Compound, Case, Theory, Remark, Result
NH3 adsorbate on a clean ZrN(100) substrate, "not dissociated, surface concentration 0.73E14 cm-2", vdW-DF2, the program warned about an electronic state, "shortest interfacial N-Zr bond, adsorbate N to substrate Zr 2.50 Å"
gaseous WHCl4, name: tetrachlorohydridotungsten, ωB97X-D3(BJ), -, energy of zero-point vibrations 0.366 eV; ω_min (harmonic) 72 cm⁻¹; ω_max (harmonic) 2140 cm⁻¹
"amorphous SiBCN (hydrogen content 8 at.%, cell composition Si28B24N54C8H10)", "reaction Si-C + HF → Si-F + H-C of one molecule with one Si-C bond, at one 1.82 Å bond picked for a low transition state, with the attacked Si bonded to 3 N and 1 C, and the leaving C to 1 B and 2 Si at angles of 106° and 133° to the bond, at the transition state", r2SCAN+rVV10, the glass is a bond-switching model; other bonds change too; the attacked bond doesn't fully break, imaginary normal-mode frequency with the remainder of the glass matrix immobilized 51 cm⁻¹; d(Si–C) between the attacked and leaving atoms 1.87 Å; r(Si_attacked–F_molecule) 2.87 Å; F(molecule)–H(transferred) distance 1.41 Å; distance between the leaving C and the transferred H 1.22 Å
untwisted double-layer WSe2 with staggered AbA BcB stacking order, "vertical pressure P_z = 4 GPa, site labels in bottom-up order, uppercase anions", optB86b-vdW, not checked against measurements, electrostatic potential jump from the vacuum below to the vacuum above -97.0 mV; rigid-layer shear mode frequency 23.3 cm⁻¹; rigid-layer breathing mode frequency 40.8 cm⁻¹; K-point splitting of the top two valence bands 118 meV; average electrostatic potential at the top-layer atoms relative to the bottom-layer atoms -93.5 mV